DFT results

Calculations on SnSi3 (P-4m2) with DFT-PBE yield a Hill shear modulus of 46.79 GPa, a VRH-averaged elastic modulus E of 114.8 GPa, a c11 of 139.6 GPa, a c12 of 23.80 GPa and a c13 of 46.36 GPa.
Calculations on LuInGa2O6 (P-3m1) (on the lattice of ScInGa2O6) with MACE-MPA-0 (machine-learned potential) yield a Hill shear modulus of 76.62 GPa, a VRH-averaged elastic modulus E of 202.5 GPa, a c11 of 274.4 GPa, a c12 of 153.4 GPa, a c13 of 142.4 GPa and a c33 of 277.1 GPa.
With PET-MAD-S 1.6+D3(BJ) (machine-learned potential), we obtain for monoclinic In2GaAlSb4 (Cm) a Hill shear modulus of 23.70 GPa, a VRH-averaged elastic modulus E of 60.88 GPa, a Hill-averaged Poisson ratio of 0.285, a calculated Vickers hardness (empirical relation) of 3.578 GPa, a polycrystalline longitudinal sound velocity of 3.828 km s⁻¹ and a transverse wave speed cT in a polycrystalline solid of 2.100 km s⁻¹.
Calculations on Hg4Te3Se (P-43m) with PET-OMat-S+D3(BJ) (machine-learned potential) yield a Hill shear modulus of 12.51 GPa, a VRH-averaged elastic modulus E of 33.94 GPa, a c11 of 48.83 GPa, a c12 of 34.93 GPa, a c44 of 18.52 GPa and a Hill-averaged Poisson ratio of 0.357.